| crystal | space group | case | method | theoretical band gap [eV] | experiment |
|---|---|---|---|---|---|
| Mo2Ta4ZrHfC6 | #6 | -0.75% biaxial strain in the (010) plane | r²SCAN+SOC | 0.00 | - |
| Zn4CdSeTe4 | #8 | +3.6% shear strain between [0001] and [1-100] | HSE06@PBE | 1.07 | - |
| hafnium germanide (HfGe2) | #191 | - | HSE06 | 0.00 | HfGe2 (Cmcm): band gap = 0 eV (a metal, no gap) |
| CSe2 | R-3c | - | HSE06 | 2.85 | - |